Simulation summary

Within GGA-PBEsol, cubic GeMn(001) surface (space group P213) (4.7 Å film) is found to have a work function Φ of 4.44 eV.
A nanosheet of trigonal ReSSe (space group P-3m1) (1 layer) was studied in LDA, where its work function Φ equals 4.54 eV.